fully strained Si<sub>0.5</sub>Ge<sub>0.5</sub> epilayer on (001)-oriented silicon, Ge atom (bonded to 2 Si at 2.42 Å and 1 Ge at 2.52 Å; 2.1 Å from the defect's centre; 0.8 Å into the Si0.5Ge0.5 from the interface) at a Ge vacancy (charge -1; spin moment 1 μB; 2.1 Å into the Si0.5Ge0.5 from the interface) in a stack by PBEsol ΔSCF on HSE06 geometries (remark: atoms' shifts narrowly missed their lab check; one small model of the interface; the mean of any spin-split line) → Ge 2p core-level shift relative to the same atom in the defect-free structure -0.75 eV
diamond-cubic germanium (Fd-3m, no. 227), carbon–gallium defect pair (C<sub>Ge</sub>–Ga<sub>Ge</sub>), at the measured lattice, charge -1, atom: Ge with 1 C at 2.07 Å and 3 Ge at 2.49 to 2.51 Å, 2.1 Å from the defect by HSE06 ΔSCF on r²SCAN geometries (remark: such values missed their lab check; one k-point can split like atoms by about 0.3 eV) → Ge 2p core-level shift (CLS) referenced to the ideal bulk crystal 0.14 eV